First-principles data

chalcopyrite CuBTe₂, carriers: holes by a model fitted to full electron-phonon transport (PBEsol, on bands fitted to HSE06's, with spin-orbit coupling) -> maximum p-type power factor (direction-averaged, from a model fitted to full matrix elements) 54 μW/(cm K²)